Calculated properties

PW91 predicts that trigonal Ni3In5Al [P3m1] has a density of electronic states g(E) within roughly 0.2 eV on either side of the Fermi level of 0.427 states/eV per atom.

DFT-PBEsol predicts that rock-salt calcium telluride (uniaxial strain ε = -2% along [001]) has an E_strained − E_unstrained of 3.928 meV atom⁻¹ and a longitudinal stress in uniaxial tension (+) or compression (−) of -2.046 GPa.

DFT-PBE gives orthorhombic ScGeSbTe4 [Cmme] (under biaxial strain of +0.8% in the (001) plane) an E_strained − E_unstrained of 0.715 meV atom⁻¹ and an average in-plane stress (tensile positive) of 0.506 GPa.

optB88-vdW predicts that hexagonal zinc germanium nitride [P-6m2] (keeping the ZnSiN2 lattice) has a density of electronic states g(E) within roughly 0.2 eV on either side of the Fermi level of 0.416 states/eV per atom.

MACE-MPA-0+D3(BJ) (machine-learned potential) predicts that In3ScO6 [R3] has an elastic tensor component C44 of 66.30 GPa, a νH of 0.321, a longitudinal sound velocity vl (polycrystalline) of 6.291 km/s, a transverse wave speed cT in a polycrystalline solid of 3.230 km/s and a θD^el of 461.6 K.

DFT-PBE predicts that hexagonal Co6TiSiGe5 [P6mm] (uniaxial strain ε = +0.75% along [0001]) has a density of electronic states g(E) within roughly 0.4 eV on either side of the Fermi level of 0.739 states/eV per atom, a DOS spin polarization near EF of -1.25 % and a highest spin moment of any atom of 0.221 μB.

DFT (r2SCAN) gives tetragonal Pb5STe4 [I4/mmm] (remark: doubtful: it includes the strain energy of another functional's geometry) an E_form of -0.52 eV per atom.

DFT-PBEsol predicts that tetragonal CaSrTi2O6 [P4mm] has an E_form of -3.25 eV per atom.

rVV10 predicts that trigonal PtOTe [P3m1] has an E_form of -0.32 eV per atom.

PBE+D3(BJ) predicts that In4Te2SeS [I-4m2] has a density of electronic states g(E) within roughly 0.2 eV on either side of the Fermi level of 0.420 states/eV per atom.

PET-OMat-S (machine-learned potential) gives a 2D slab of Pb2SSe (εyy = +2%, other strain components zero, y in-plane and ⊥ shortest lattice vector) (remark: without LO-TO splitting) a maximum zone-center phonon frequency (no LO-TO splitting) of 239 cm-1.

r2SCAN+D3(BJ) predicts that cubic CeOTe [F-43m] has a softest optical mode frequency at q = 0 (negative if unstable) of -115.9 cm-1.

HSE06@PBE predicts that tetragonal zirconium germanate [P-4m2] (under 3 GPa pressure) has a theoretical minimum direct energy gap of 2.612 eV.

DFT (LDA) gives a 2D slab of RuNiCl6 an ionisation energy of 6.25 eV.

DFT (LDA) gives ThPd [Pnma] a density of electronic states g(E) within roughly 0.2 eV on either side of the Fermi level of 0.892 states/eV per atom.

MACE-MPA-0 (machine-learned potential) gives tetragonal HfCr2N3 [I4/mmm] a G_Hill of 62.16 GPa, a Hill-averaged Young's modulus of 167.0 GPa, an elastic tensor component C11 of 358.3 GPa, an elastic tensor component C12 of 193.0 GPa, an elastic tensor component C13 of 133.9 GPa and an elastic tensor component C33 of 158.5 GPa.

DFT-PBEsol predicts that tetragonal VW4Si10 [I4/mmm] (remark: doubtful: it includes the strain energy of another functional's geometry) has an E_form of -0.47 eV per atom.

DFT-PBE predicts that orthorhombic HfGeSi2O8 [Pmmm] (uniaxial strain ε = +3.6% along [100]) has a cell volume per atom of 9.9 Å^3/atom.

PBE+D3(BJ) gives Ga8Te3Se3S2 [Cm] (+4.5% uniaxial strain along [010]) an E_strained − E_unstrained of 11.10 meV atom⁻¹ and a longitudinal stress in uniaxial tension (+) or compression (−) of 2.986 GPa.

DFT-PBE predicts that hexagonal NaPt3Al [P6/mmm] (uniaxial strain ε = +2% along [0001]) has a unit-cell edge length a of 5.484 angstrom, a c-axis length of 6.803 angstrom, a crystallographic density Dx of 11.91 g/cc, a mean NN distance of 2.637 angstrom, a smallest first-neighbour distance of platinum of 2.513 angstrom and a longest Pt–X distance (X = first-shell neighbor) of 2.513 angstrom.

DFT-PBEsol predicts that hexagonal LiCo2 [P63/mmc] (FM ordering) has a magnetic moment per atom of 0.98 μB per atom.

DFT-PBEsol predicts that rhombohedral YAl3O6 [R3] (uniaxial strain ε = +1.6% along [0001]) (remark: doubtful) has a hole conductivity effective mass (directional harmonic mean) of 2.111 m0.

rev-vdW-DF2 gives trigonal GeBi2In2Se7 [P-3m1] a cell volume per atom of 26.5 Å^3/atom.

HSE06@PBE gives orthorhombic Cs2ZnS2 [Ibam] (under biaxial strain of +3% in the (001) plane) a theoretical bandgap energy of 3.88 eV.